The recoil ejection of Hf from the surface of monoclinic HfO2(-111) with a hydroxylated surface of 2.3 μ1-OH and 2.3 bridging OH per nm², in which 3.1 OH per nm² were replaced by Cl (kick along the outward normal to the Hf atom, which has 5 Hf-O and 2 Hf-Cl bonds to the surface and lies 1.83 Å below the highest atom, 1.31 nm² cell at 0 K) was studied in DFT (r2SCAN) (remark: not checked against measurements), where its ΔE for removal of neutral Hf to infinity (all atoms frozen) equals 24.49 eV.